First-principles data

K2SnGeSb2 (space group P3m1); DFT-r2SCAN; lattice parameter along the a axis: 4.292 angstrom; unit-cell edge length c: 25.97 angstrom
SnSi3C4 (space group P3m1), B substituting for C (site 1 of 4), under -1.5% of biaxial strain in the (0001) plane (on the ordered crystal's own axes), 1 in 16; DFT-PBEsol; lattice parameter along the a axis: 3.147 angstrom; unit-cell edge length c: 10.68 angstrom; average bond length at the dopant site (4 nearest neighbors): 1.943 angstrom; relative variation of the volume per atom: 0.881 %